DFT results

orthorhombic (Pca2_1) ZrO₂(001) ferroelectric capacitor with Pd(111) electrodes at zero bias, sharp-interface monodomain model, 8 cation planes, fcc Pd strained to the film's in-plane cell, cubic fluorite reference for P by TASK on r²SCAN+rVV10 geometries (remark: the same calculation in r2SCAN+rVV10 missed its lab check; the electrode is strained by up to 5.9%; includes any change in the interface's bonding) -> electron barrier change ΔΦn upon polarization switching (away from the electrode minus toward it) -0.70 eV